Simulation summary

nickel monoaluminide (NiAl) in Pm-3m, free-standing wire, 0.86 nm across and running along [110],, 20-atom Al10Ni10 repeat unit
functional: RPBE on rescaled r²SCAN geometries
density of states at the Fermi level: 0.656 states/(eV atom)

amorphous multicomponent oxide with In, Ga and Zn cations in a mole ratio of 10:1:1, O atom (bonded to 2 In and 1 Ga; 2.86 Å from the defect) at an O vacancy holding two H (charge 0; as two H on metals; the missing O was bonded to 3 In; nearest metals In at 1.7 Å, In at 2.3 Å, In at 2.3 Å, In at 3.1 Å and In at 3.6 Å)
functional: HSE06 on r²SCAN geometries
remark: such values missed their lab check; a learned potential made the glass
quadrupole coupling C_Q of ¹⁷O: 5.51 MHz